Task: estimate the r²SCAN+rVV10 result for the reaction O-H* + SiMe(NMe2)3 → O-SiMe(NMe2)2* + HNMe2 (first ligand exchange) on OH-terminated amorphous SiO2 (4.1 OH nm⁻²) (simulation cell of area 1.45 nm²) (remark: one patch of a glass that a learned potential made).
Answer: highest occupied level of the slab relative to the vacuum level after the reaction and removal of any gaseous product -5.53 eV, lowest unoccupied eigenvalue of the final-state slab (E_vac = 0, any gas-phase product removed) -1.48 eV and shift in the cell's dipole toward the vacuum after the step and purge of any gaseous product, referenced to the pre-step surface 0.35 e Å